First-principles data

Formula & Symmetry & Case & Method & Result & expt. \\
\hline
stannite-type Cu2ZnSiTe4 & - & Ti_Zn center, 1 out of 5 & MACE-MPA-0+D3(BJ) (machine-learned potential) & substitution energy 0.4 eV & - \\
titanium dioxide-II & - & Y_Ti center, 1 out of 8 & r2SCAN+D3(BJ)-ATM & total magnetic moment per cell 1 Bohr magnetons; largest on-site spin moment 0.236 Bohr magnetons & - \\
red lead & P4_2/mbc & Y_Pb center (6-fold site), 1 out of 12 & HSE & calculated maximum bandgap in the neighbourhood of the Fermi energy 2.071 eV; calculated E_gap (HOMO-LUMO) 0.000 eV & undoped Pb3O4 (red lead, P42/mbc): band gap = 2.25 eV \\
Cd2Zn2S3Se & R3m & - & GGA-PBEsol & bulk modulus K 65 GPa & - \\
zinc-blende CdS & F-43m & Ca substituting for Cd, 1 in 16 & r2SCAN+rVV10 & substitution energy -2.6 eV & - \\
HfZrCSb & P-3m1 & (11-20)-oriented surface, d_slab = 5.1 Å & r²SCAN & surface energy 1.8 J m-2 & - \\
MgHgZn2Se4 & I-42m & - & PET-OMat-S+D3(BJ) (machine-learned potential) & modulus of rigidity (Hill average) 19.53 GPa; Hill Young's modulus EH 52.34 GPa; elastic modulus C11 68.23 GPa; elastic modulus C12 46.47 GPa; elastic modulus C13 47.14 GPa; elastic modulus C33 74.35 GPa & - \\
ilmenite-type magnesium titanate & - & Te_Mg center, 1 out of 8 & r²SCAN & substitution energy 9.0 eV & - \\
Y2Pd2Al & P4/mbm & (100)-oriented surface, d_slab = 11.1 Å & SevenNet-0 (machine-learned potential) & surface energy 1.0 J m-2 & - \\
thallium tin trichloride & R-3 & Tl_Sn^{0} center, 30 atoms per supercell & r2SCAN+rVV10 & mean outward displacement of first-shell atoms from the defect site 0.884 Å; maximum host-atom displacement Δr_max 1.070 Å & - \\
Mg3InAlO6 & R3m & N_O center (site 3 of 6), 1 out of 18 & HSEsol & calculated maximum bandgap in the neighbourhood of the Fermi energy 2.960 eV; calculated E_gap (HOMO-LUMO) 2.960 eV; total magnetic moment per cell 1 Bohr magnetons; largest on-site spin moment 0.556 Bohr magnetons & - \\
AgZnCdTlS4 & I-4 & - & GGA-PBEsol & atomic volume 23 Å^3/atom & - \\